Computed values

We ran r²SCAN+rVV10 on Cs5S3 (No. 87) and found that its E_form is -1.24 eV atom⁻¹. We ran r²SCAN+rVV10 on CsRbSnTe3 (No. 2) and found that its E_form is -0.85 eV atom⁻¹. When NaPuO2 (No. 15) is calculated with r²SCAN+U, the E_form is -2.80 eV atom⁻¹. We ran DFT-r2SCAN on Ba2YAlO5 (No. 14) and found that its E_form is -3.35 eV atom⁻¹. When Tl2B2S5 (No. 63) is calculated with r²SCAN+rVV10, the E_form is -0.49 eV atom⁻¹. We ran DFT-r2SCAN on CaScRuO6 (No. 163) and found that its E_form is -2.15 eV atom⁻¹. We ran r²SCAN+U on CaSc2VO6 (No. 1) and found that its E_form is -3.35 eV atom⁻¹. We ran r²SCAN+U+rVV10 on WP5O15 (No. 11) and found that its E_form is -2.14 eV atom⁻¹. We ran DFT-r2SCAN on KLiCrSe3 (P21/m) and found that its E_form is -1.02 eV atom⁻¹. When MgCrB4 (I-4m2) is calculated with DFT-r2SCAN, the E_form is -0.23 eV atom⁻¹. We ran DFT-r2SCAN on Zr2Ir5AlB2 (No. 127) and found that its E_form is -0.90 eV atom⁻¹. When ScMg2Sn2 (No. 63) is calculated with DFT-r2SCAN, the E_form is -0.32 eV atom⁻¹. When Mn2SnF8 (No. 12) is calculated with r²SCAN+U, the E_form is -2.83 eV atom⁻¹. We ran r²SCAN+U on Mg3Mn2O8 (No. 64) and found that its E_form is -2.11 eV atom⁻¹. We ran DFT-r2SCAN on Li2SrIrF8 (P-1) and found that its E_form is -2.78 eV atom⁻¹. When LiCdPaS4 (No. 74) is calculated with DFT-r2SCAN, the E_form is -1.43 eV atom⁻¹. We ran DFT-r2SCAN on TiNb6Ga (Amm2) and found that its E_form is -0.10 eV atom⁻¹. When Ca4ScTe5 (No. 139) is calculated with r²SCAN+rVV10, the E_form is -1.76 eV atom⁻¹. We ran r²SCAN+U on Cs3La3PuO8 (No. 166) and found that its E_form is -3.00 eV atom⁻¹. When Li2FeAlO4 (No. 7) is calculated with r²SCAN+U, the E_form is -2.46 eV atom⁻¹. When ZrGeTeSe3 (No. 36) is calculated with r²SCAN+rVV10, the E_form is -0.80 eV atom⁻¹. When TaNiRhZn (No. 119) is calculated with DFT-r2SCAN, the E_form is -0.43 eV atom⁻¹. We ran DFT-r2SCAN on V3Mo2Cr (Cmmm) and found that its E_form is -0.06 eV atom⁻¹. We ran DFT-r2SCAN on LaPt4In (No. 65) and found that its E_form is -0.90 eV atom⁻¹.